low quartz (SiO$_2$), vacancy–P complex ($\mathrm{V_{O}}$–$\mathrm{P_{Si}}$), net spin 0 μB at charge +3 and 1 μB at charge +2, in a metastable form at charge +3 by HISS (remark: the pair isn't bound at some charges; an unsure charge correction; such values missed their lab check) -> reorganization energy in charge state +3, from the optimized geometry of charge state +2 2.58 eV, Huang–Rhys factor S for relaxation in charge state +3 from the geometry of charge state +2 70, ħω_eff, charge state q = +3, along the +3/+2 configuration coordinate 33 meV, reorganization energy in charge state +2, from the optimized geometry of charge state +3 3.57 eV, Huang–Rhys factor S for relaxation in charge state +2 from the geometry of charge state +3 73, ħω_eff, charge state q = +2, along the +3/+2 configuration coordinate 46 meV
clean copper (111) surface, HfI4 adsorbed on a full inhibitor layer of pyridine (bound by pyridine → C5H4N* + ½ H2; 4.7 per nm²), less one molecule per cell,, 1.48 nm² cell by r²SCAN+rVV10 (remark: the inhibitors move aside, over an unknown barrier) -> nearest-neighbour distance from the molecule's I to surface Cu 2.59 angstrom, minimum Hf(molecule)–N(inhibitor) distance 2.25 angstrom, nearest-neighbour distance from the molecule's Hf to surface Cu 2.57 angstrom, elevation of the precursor's Hf above the highest non-hydrogen atom of the undisturbed layer -1.9 angstrom, net Bader charge on the adsorbed molecule 0.06 e
detachment of CH$_2$CHCH$_2$ from surface-bound Mo(CH$_2$CHCH$_2$), with both CH$_2$CHCH$_2$ and Mo staying adsorbed, on Mo(110) by r²SCAN+rVV10//rev-vdW-DF2 (remark: the same calculation in rev-vdW-DF2 missed its lab check) -> barrier height from the adsorbed reactant to the transition state 0.53 eV
elementary step Al(CH3)3* + RhCl(PF3)2* → Al(CH3)3Cl* + Rh(PF3)2* on Al/Rh-terminated RhAl(110) by RPBE//rev-vdW-DF2 (remark: only an estimate, as no saddle converged) -> transition-state energy relative to the separately adsorbed reactants 0.44 eV
an isolated pair of neutral Ar and Re atoms, lowest electronic state found, spin-unrestricted by scalar-relativistic ωB97M-V (remark: unlike r2SCAN's) -> net number of unpaired spins at a separation of 0.9 Å 1
O-site F dopant in amorphous InGaZnO (In/Ga/Zn = 1/1/4), at an O site originally bonded to Zn at 1.91 Å, Zn at 1.95 Å, Zn at 1.96 Å, In at 2.18 Å, Fermi level at the conduction band minimum, against ½F2 and ½O2 by HSE06 (remark: a learned potential made the glass; not checked against measurements; one site in one model; includes a lasting rearrangement of the glass) -> formation energy of the defect in the -1 charge state 1.11 eV
wurtzite GaN (P63mc), Be on Ga's site next to O on N's site, charge 0, C3v symmetry, local vibrational mode: the 3rd highest of 4, 2-fold degenerate, in a phonon gap by HSE06 at r²SCAN's lattice (remark: its lab check passed, but had no case like this) -> harmonic frequency ω 464 cm^-1
monoclinic HfO$_2$ (P2$_1$/c), Ta on the Hf site ($\mathrm{Ta_{Hf}}$), net spin 0 μB at charge +1 and 1 μB at charge 0 by HSE06 (remark: from an extrapolated curve; such barriers missed their lab check, and real ones can be far lower) -> classical barrier for electron capture at charge state +1 (configuration-coordinate diagram) 0.03 eV
SiGe (F-43m) with Al on 3.7% of the Ge sites (8.7×10²⁰ cm⁻³), ordered alloy, periodic array of neutral dopants, at the undoped r2SCAN lattice by r²SCAN (remark: the same calculation in HSE06 missed its lab check) -> Δm*$_{opt}$/m*$_{opt}$ due to SOC (undoped host, rigid bands, same p) 8 %
the gas-phase addition Nb((CH3)3CN)(N(CH3)2)3 + SiH4 → NbH(SiH3NC(CH3)3)(N(CH3)2)3 by ωB97M-V//ωB97X-D3(BJ) (remark: not checked against measurements) -> reaction enthalpy ΔH$_r$ (298 K) -11.3 kJ mol⁻¹, Gibbs free energy of the products relative to the reactants at 100 °C and 1 bar 51.5 kJ mol⁻¹, Gibbs free energy of the products relative to the reactants at 200 °C and 1 bar 68.0 kJ mol⁻¹, Gibbs free energy of the products relative to the reactants at 300 °C and 1 bar 84.2 kJ mol⁻¹, Gibbs free energy of the products relative to the reactants at 400 °C and 1 bar 100.2 kJ mol⁻¹
aqueous cleavage of the Si-H bond of Si(SiH3)(PH2)(OH)-H (a cluster model of silicon with phosphorus) by OH⁻, 3 further explicit waters, etchant at 1 mol/L, associative path by LC-ωPBE-D3(BJ)/SMD//B3LYP-D4 (remark: this method missed its lab check) -> ΔG$_{RC}$ relative to isolated reactants (T = 25 °C) -12.9 kJ mol⁻¹, G$_{rel}$ of the Si–O bond-forming, H-transfer transition state TS1 (25 °C, zero at separated reactants) 42.6 kJ mol⁻¹, ΔG for forming the first intermediate, an adduct, from the separate reactants at 25 °C 8.7 kJ mol⁻¹, free energy of the second transition state (Si–H bond breaking) relative to the isolated reactants at 25 °C 43.3 kJ mol⁻¹, ΔG(IM2) relative to isolated reactants (bond cleaved, new group on central atom, T = 25 °C) 28.3 kJ mol⁻¹, G(TS3, H transfer) − G(isolated reactants) at 25 °C 27.8 kJ mol⁻¹
Ru(0001) with adsorbed CF and no other surface species or termination layer, coverage 0.99 per nm², intact by RPBE (remark: the same calculation in r2SCAN+rVV10 missed its lab check) -> adsorption energy (negative if bound) -4.86 eV
TiN, Ta on the Ti site ($\mathrm{Ta_{Ti}}$) by GGA-PBEsol (remark: not checked against measurements) -> change in defect formation energy at -1.5% volumetric strain under hydrostatic deformation 81 meV, change in defect formation energy at +1.5% volumetric strain under hydrostatic deformation -76 meV, E$_f$(ε) − E$_f$(0) for biaxial strain ε = -2% in the (001) plane 196 meV, E$_f$(ε) − E$_f$(0) for biaxial strain ε = +2% in the (001) plane -144 meV, ΔE^f (σ ∥ [100], ε = -1%) 38 meV, ΔE^f (σ ∥ [100], ε = +1%) -32 meV
vacancy-compensated antipolar Pbca-Hf$_{0.5}$Zr$_{0.5}$O$_2$ (12.5 cation% Y, 6.25 cation% Ti, 3.12% of O sites vacant), stress-free, one quasi-random Hf13Zr13Y4Ti2O62 cell by r²SCAN+rVV10 -> Q$_{Bader}$(Y), mean 2.25 e, Q$_{Bader}$(Hf), mean 2.72 e, Q$_{Bader}$(Zr), mean 2.68 e, Q$_{Bader}$(Ti), mean 2.30 e, Q$_{Bader}$(O), mean -1.35 e
fluorinated wurtzite ZnO(10-10) with 11.9 F/nm², reaction Zn* + PEt3(g) → Zn(PEt3)* at a top Zn atom (originally bonded to 4 F and 1 O), 1.34 nm² cell by rev-vdW-DF2//r²SCAN+rVV10 (remark: not checked against measurements; a state may be metastable; the surface is metastable, as it has a lower form) -> reaction energy of ligand uptake -1.41 eV
gas-phase reaction HfCl3(NHMe) → HfCl3 + NHMe by ωB97M(2)//PBE0-D3(BJ) (remark: not checked against measurements) -> bond dissociation enthalpy (BDE) at 298 K 426.1 kJ mol⁻¹
non-crystalline In-Ga oxide of metal composition In:Ga = 1:1, O atom (bonded to 1 In and 2 Ga; 2.98 Å from the defect) at an O vacancy (charge 0; the missing O was bonded to 3 In and 1 Ga; nearest metals Ga at 1.8 Å, In at 1.8 Å, In at 2.2 Å, In at 2.5 Å and Ga at 3.3 Å) by HSE06 on r²SCAN geometries (remark: such values missed their lab check; a learned potential made the glass) -> NQCC C_Q for ¹⁷O 5.99 MHz
S on O's site near the interface of amorphous Al2O3 on monolayer MoS2, 1.0 Å into the amorphous Al2O3 from interface 1, at a site bonded to 3 Al by HISS (remark: one site in one model; includes a wider rearrangement of the stack; not converged with the cell's size; the same calculation in HSE06 missed its lab check) -> Hubbard U of the defect level, U_eff, with q = +1 as the middle charge state -0.47 eV
nickel–thallium neutral-atom pair in isolation, lowest electronic state found, relative to the separate atoms by scalar-relativistic MP2 (remark: not checked against measurements; lacks spin-orbit coupling, which matters here) -> pair potential V(r) at r = 1 Å 185.7 eV, pair potential V(r) at r = 1.1 Å 118.8 eV, pair potential V(r) at r = 1.2 Å 75.47 eV, pair potential V(r) at r = 1.3 Å 47.16 eV, pair potential V(r) at r = 1.4 Å 29.06 eV, pair potential V(r) at r = 2.2 Å -1.436 eV
third intermediate in the aqueous cleavage of the Si-N bond of Si(SiH3)(NH2)2-NHSiH3 (a cluster model of silicon-rich nitride) by H3PO4, 3 further explicit waters, etchant at 1 mol/L, associative path; at this point: adduct by B3LYP-D4/C-PCM -> interatomic distance r(Si-N) for the bond to the departing group 2.030 angstrom, silicon–oxygen distance in the new bond 1.672 angstrom, bond angle between the newly attached and departing groups 85 deg
hydroxylated anatase TiO$_2$(001) [4.7 terminal OH nm⁻², 3.1 OH nm⁻² → F], reaction OH(surface) + HF(g) → F(surface) + H2O(g), 1.28 nm² cell by r²SCAN+rVV10 (remark: not checked against measurements; a rebuilt layer, which a real surface needn't reach) -> average reaction energy from zero to this coverage -0.39 eV, ΔE$_r$ averaged over the coverage interval starting at 1.6 nm⁻² and ending at this coverage -0.36 eV
beta-NbPd$_3$ (Pmmn), r2SCAN structure, axes c < a < b by LAK + Boltzmann transport with a constant relaxation time (remark: the same calculation in r2SCAN missed its lab check on Hall coefficients for a constant mean free path; a component's sign depends on the scattering that is assumed; so anisotropic that a polycrystal's value can lie far from the mean) -> ordinary Hall effect (OHE) coefficient in a weak a-axis magnetic field at 295 K (negative for electrons) 11.3 ×10⁻¹⁰ m³/C, ordinary R$_H$ at 295 K (H ∥ b, low-field limit, negative if electron-like) 2.23 ×10⁻¹⁰ m³/C, low-field ordinary Hall coeff. (295 K, B ∥ c, n-type negative) 6.98 ×10⁻¹⁰ m³/C, ordinary Hall effect (OHE) coefficient averaged over orientations at 295 K (weak field, negative for electrons) 6.83 ×10⁻¹⁰ m³/C
the gas-phase dissociative ionization e⁻ + Mo(PhEt)2 → Mo(PhEt) + PhEt⁺ + 2 e⁻, PhEt: ethylbenzene by ωB97M-V//ωB97X-D3(BJ) (remark: not checked against measurements) -> minimum energy thermochemically required for the reaction at 0 K 12.09 eV
oxygen vacancy (V_O) close to the interface between amorphous Al$_2$O$_3$ and amorphous InGa$_3$Zn$_2$O$_8$, 5.0 Å into the amorphous InGa3Zn2O8 from interface 2, at a site bonded to 2 Ga + 2 Zn by TASK (remark: one site in one model; shallow levels aren't counted; a lower structure may be missing) -> equilibrium trap charge state with E$_F$ at E$_v$ of a-InGa$_3$Zn$_2$O$_8$ 2 e, q at E$_F$ = E$_{CBM}$ of amorphous InGa$_3$Zn$_2$O$_8$ 0.00 e